Calculated properties

Q: What does r2SCAN-L give for a neutral vacancy on the Ni sublattice (site 1 of 2) in HfTaNi$_{6}$ [P$\bar{6}$m2, hexagonal] (calculated in a cell of 24 atoms)?
A: The density of states within about 0.4 eV of the Fermi level is 0.474 states/eV per atom.

Q: What does PBEsol give for Pt on the Co site in SrCo$_{2}$Al$_{9}$ [P6/mmm, hexagonal] (1 out of 4)?
A: The density of states within about 0.4 eV of the Fermi level is 0.237 states/eV per atom.

Q: What does HSE06 give for Ba on the La site in LaPd$_{4}$Al [Cmmm, orthorhombic] (1 out of 6)?
A: The density of states within about 0.4 eV of the Fermi level is 0.260 states/eV per atom.

Task: estimate the PBEsol result for a neutral vacancy on the Pt sublattice (next to 4 Cr and 8 Pt) in YCrPt$_{6}$ [P4/mmm, tetragonal] (calculated in a cell of 32 atoms).
Answer: density of states within about 0.4 eV of the Fermi level 0.909 states/eV per atom, spin polarisation near the Fermi level 45.30 % and largest spin moment on one atom 2.462 μB

Q: What does rev-vdW-DF2 give for Hf2Ge [I4/mcm]?
A: The density of states within about 0.4 eV of the Fermi level is 0.445 states/eV per atom.

Q: What does rVV10 give for Bi substituting for As in Sb2AsS2 [C2/m] (1 in 6)?
A: The density of states within about 0.4 eV of the Fermi level is 0.047 states/eV per atom.

Task: estimate the r²SCAN result for HfTi$_{3}$CN$_{2}$ [P1, triclinic].
Answer: density of states within about 0.4 eV of the Fermi level 0.338 states/eV per atom

Task: estimate the PBEsol result for Li on the Ni site in Ca$_{2}$NiAgC [P4/mmm, tetragonal] (doped with 25% lithium).
Answer: density of states within about 0.4 eV of the Fermi level 0.410 states/eV per atom

Q: What does r2SCAN+SOC give for a neutral Ni antisite on the Ir site (next to 12 Ir) in Ir$_{3}$Ni [P4/mmm, tetragonal] (calculated in a cell of 32 atoms)?
A: The density of states within about 0.4 eV of the Fermi level is 1.106 states/eV per atom.

Q: What does MS-PBEl give for YHf5In8 [Cm] (middle pair)?
A: The density of states within about 0.4 eV of the Fermi level is 0.682 states/eV per atom.

Task: estimate the r²SCAN result for Li on the Ir site in A15 Nb$_{3}$Ir (1 out of 8).
Answer: density of states within about 0.4 eV of the Fermi level 0.729 states/eV per atom

Task: estimate the r2SCAN+rVV10 result for Zn on the Co site in CoPd$_{3}$Ni$_{4}$ [C2/m, monoclinic] (1 out of 4).
Answer: density of states within about 0.4 eV of the Fermi level 0.987 states/eV per atom, spin polarisation near the Fermi level -69.81 %, net spin moment of the cell 22.26 μB and largest spin moment on one atom 2.201 μB

Task: estimate the LDA result for Sb on the Sn site in A15 V$_{3}$Sn (1 out of 8).
Answer: density of states within about 0.4 eV of the Fermi level 1.373 states/eV per atom

Task: estimate the PBEsol result for La on the Mo site in molybdenum mononitride (MoN) [P3m1, trigonal] (1 out of 18).
Answer: density of states within about 0.4 eV of the Fermi level 0.543 states/eV per atom

Task: estimate the PBEsol result for δ-manganese(II) orthogermanate (remark: not the ground state).
Answer: density of states within about 0.4 eV of the Fermi level 0.156 states/eV per atom, spin polarisation near the Fermi level 70.26 % and largest spin moment on one atom 4.217 μB

Q: What does r²SCAN give for Zr$_{6}$CoSn$_{2}$ [P$\bar{6}$2m, hexagonal]?
A: The density of states within about 0.4 eV of the Fermi level is 0.969 states/eV per atom.

Task: estimate the SCAN+rVV10 result for Sb on the Nb site in A15 triniobium germanide [Pm$\bar{3}$n, cubic] (1 out of 24).
Answer: density of states within about 0.4 eV of the Fermi level 0.787 states/eV per atom

Task: estimate the PBEsol result for neutral interstitial Ag in AgAuS$_{2}$ [C2/m, monoclinic] (calculated in a cell of 36 atoms) (remark: doubtful: it relaxed to a cell whose proportions differ from the given one's by over 8%).
Answer: density of states within about 0.4 eV of the Fermi level 0.217 states/eV per atom

Q: What does HSE06 give for Cr on the vanadium site in paramontroseite vanadium(IV) oxide (1 out of 8)?
A: The density of states within about 0.4 eV of the Fermi level is 0.001 states/eV per atom, the net spin moment of the cell is 9 μB and the largest spin moment on one atom is 2.556 μB.

Task: estimate the r²SCAN result for a neutral Ni antisite on the Ge site (site 2 of 3) in SrNiGe$_{2}$ [P2/m, monoclinic] (calculated in a cell of 32 atoms).
Answer: density of states within about 0.4 eV of the Fermi level 0.477 states/eV per atom

Q: What does PBEsol give for Zr on the Fe site in Heusler FeCo$_{2}$Ge (1 out of 8)?
A: The density of states within about 0.4 eV of the Fermi level is 1.042 states/eV per atom, the spin polarisation near the Fermi level is -59.42 %, the net spin moment of the cell is 39.43 μB and the largest spin moment on one atom is 2.836 μB.

Task: estimate the r2SCAN+SOC result for calcium iridate (CaIrO$_{3}$) [P6$_{3}$22, hexagonal].
Answer: density of states within about 0.4 eV of the Fermi level 0.351 states/eV per atom

Task: estimate the PBEsol result for Li on the Co site in L12 TiCo$_{3}$ [Pm$\bar{3}$m, cubic] (1 out of 24).
Answer: density of states within about 0.4 eV of the Fermi level 1.162 states/eV per atom, spin polarisation near the Fermi level -46.23 %, net spin moment of the cell 17.79 μB and largest spin moment on one atom 1.040 μB

Task: estimate the HSE06 result for TaNb$_{2}$Al [P4/mmm, tetragonal].
Answer: density of states within about 0.4 eV of the Fermi level 0.512 states/eV per atom